formula & space group & system & method & remark & result \\
\hline
quartz (SiO2) & P3_221, no. 154 & Al atom occupying a Si lattice site next to a B atom occupying a Si lattice site, charge -1, spin 1/2, about C1 symmetry, nucleus: O with 1 B at 1.53 Å and 1 Al at 1.84 Å, with the most spin & HSE06 & HSE06, which gave the structure, may spread the hole too far & isotropic ¹⁷O hyperfine coupling a -52.8 MHz; axial ¹⁷O hyperfine coupling b (A∥ = a + 2b) -129 MHz; quadrupole coupling eQVzz/h of ¹⁷O -13.7 MHz; field-gradient asymmetry η 0.65; net spin on the atom (in its Voronoi cell) 0.851 electrons; net s spin on the atom (in its PAW sphere) 0.013 electrons \\
monoclinic HfO2 & - & Al atom occupying a Hf lattice site next to an O monovacancy, charge 0, spin 1/2, on the O site with 3 Hf at a mean 2.08 Å, about C1 symmetry, nucleus: O with 3 Hf at 2.05 to 2.13 Å, 4.51 Å from the atom with the most spin & PBEsol on HSE06 geometries & - & isotropic ¹⁷O hyperfine coupling a -11.8 MHz; axial ¹⁷O hyperfine coupling b (A∥ = a + 2b) -3.97 MHz; quadrupole coupling eQVzz/h of ¹⁷O 1.72 MHz; net spin on the atom (in its Voronoi cell) 0.056 electrons \\